Computed values

| Crystal | Symmetry | Case | Functional | Remark | Result |
|---|---|---|---|---|---|
| Ag5O6Pb2 | P-31m, no. 162 | - | DFT-PBE | - | density of states within about 0.4 eV of the Fermi energy 0.106 states/eV per atom |
| SeTa2 | P4/nmm, no. 129 | Hf dopant on a Ta site (8-fold site), 1 in 16 | DFT (LDA) | - | density of states within about 0.4 eV of the Fermi energy 0.508 states/eV per atom |
| MoS4Ta | P-6m2, no. 187 | - | PBE+D3(BJ) | - | density of states within about 0.4 eV of the Fermi energy 0.332 states/eV per atom |
| Al3CoNiPt | C2/m, no. 12 | - | DFT-PBEsol | - | density of states within about 0.4 eV of the Fermi energy 0.514 states/eV per atom; near-EF spin polarization -6.60 %; highest spin moment of any atom 0.413 μB |
| VSiC2 | P3m1 | - | DFT (LDA) | - | density of states within about 0.4 eV of the Fermi energy 0.431 states/eV per atom |
| Hf2ZrTiN4 | P2/m | neutral Ti vacancy, 32-atom cell | DFT-PBEsol | - | density of states within about 0.4 eV of the Fermi energy 0.297 states/eV per atom |
| PbGe7 | Pmm2 | - | DFT (LDA) | - | density of states within about 0.4 eV of the Fermi energy 0.076 states/eV per atom |
| NNbTa | P31m, no. 157 | neutral interstitial H atom, 27-atom cell | DFT-PBE | - | density of states within about 0.4 eV of the Fermi energy 0.418 states/eV per atom |
| AgAlMn2 | P4/mmm, no. 123 | - | DFT-PBE | not the ground state | density of states within about 0.4 eV of the Fermi energy 0.795 states/eV per atom; near-EF spin polarization -49.09 %; highest spin moment of any atom 2.971 μB |
| MnFePdNi5 | Amm2 | - | LAK | - | density of states within about 0.4 eV of the Fermi energy 0.417 states/eV per atom; near-EF spin polarization -41.08 %; highest spin moment of any atom 3.777 μB |
| NiPtTe2 | P-3m1, no. 164 | - | DFT-PBEsol | - | density of states within about 0.4 eV of the Fermi energy 0.657 states/eV per atom |
| FeNi | C2, no. 5 | Co dopant on a Fe site (site 2 of 3), 8.33% Co | DFT-r2SCAN | - | density of states within about 0.4 eV of the Fermi energy 0.676 states/eV per atom; near-EF spin polarization -61.12 %; net spin magnetic moment per cell 41.75 μB; highest spin moment of any atom 3.010 μB |